When CMoNTa (#25) is calculated with r²SCAN, the bulk modulus is 360 GPa.
When O₄Ra₂Ti (#14) is calculated with r²SCAN, the bulk modulus is 62 GPa.
When Be₇O₈Zn (#36) is calculated with r²SCAN, the bulk modulus is 212 GPa.
When Ag₃TaTe₄ (#215) is calculated with r²SCAN, the bulk modulus is 20 GPa.
We ran r2SCAN+U on Ge2VO6 (P42/mnm) and found that its bulk modulus is 256 GPa.
When BeO₄W (#88) is calculated with r2SCAN+U, the bulk modulus is 252 GPa.
We ran r²SCAN on NaHg8 (I4/mmm) and found that its bulk modulus is 22 GPa.
When BaS₃ (#113) is calculated with r²SCAN, the bulk modulus is 38 GPa.
When IO₂SbSr (#63) is calculated with r2SCAN+rVV10, the bulk modulus is 47 GPa.
We ran r²SCAN on CO₃Sc₄ (#221) and found that its bulk modulus is 189 GPa.
When Li5Mn3As4 (P-43m) is calculated with r²SCAN, the bulk modulus is 49 GPa.
When Ga₂Ni (#225) is calculated with GGA-PBEsol, the bulk modulus is 122 GPa.